kieserite (MgSO4·H2O) by r2SCAN meta-GGA => mass density 2.58 g/cm3, signed distance to the hull of all other phases (positive above) -27 meV atom⁻¹, E_coh 4.41 eV per atom; vs experiment: density = 2.57 g/cm³
OsAl (Pm-3m), (111) surface by DFT (PBE) => work function Φ 4.79 eV
Sr8CN2Te7 (R-3m, rhombohedral) by r2SCAN+rVV10 => magnetic moment per atom 0.00 μB per atom
GaN: the GaN(10−10) surface with 1 O and 3 H added, structure 216417 by our DFT code (PBEsol) => net change in energy since the start -0.21 eV
Cu3Rh/Co/Rh(111) at −2% strain by VASP (RPBE) => energy of the most favorable exchange with the second layer 0.55 eV, OH scaling-relation residual -0.10 eV, overpotential for O₂ reduction 1.18 V, HER overpotential 0.07 V
TiInSBr5(0 0 1) slab (P2/m, monoclinic) by the study of adsorption in HSE06 (starting from r2SCAN+rVV10's structures) => H adsorption energy (HSE06) -0.10 eV
BeZn3S4 (R3m, rhombohedral) by r2SCAN+rVV10 => magnetic moment per atom 0.00 μB per atom
Cs3SbO4 (P21/m) by r2SCAN meta-GGA => mass density 4.78 g/cm3, signed distance to the hull of all other phases (positive above) -168 meV atom⁻¹, E_coh 3.70 eV per atom
Pd9B (R-3, rhombohedral) by r2SCAN meta-GGA => mass density 11.24 g/cm3, signed distance to the hull of all other phases (positive above) 12 meV atom⁻¹, E_coh 4.44 eV per atom, density of states at the Fermi energy 1.16 per eV per atom
NbC/10 ML AlN/GaN under −0.5% strain with In in channel plane 4 by DFT (PBEsol) (remark: planes in order from the GaN) => sheet density 15.8 10¹²/cm², lowest buckling distance among the nitride planes 0.57 angstrom, depth of the 2DEG 7.76 angstrom, sub-band splitting 1.03 eV
BeNi2Ge2 (P-3m1, trigonal) by r2SCAN meta-GGA => calculated VBM–CBM gap 0.00 eV
Ir3Zn (I4/mmm), (112) surface by RPBE => N adsorption energy (RPBE) -0.34 eV, O adsorption energy (RPBE) 0.72 eV, difference in energy of adsorption (N minus O) at the GGA-RPBE level -1.06 eV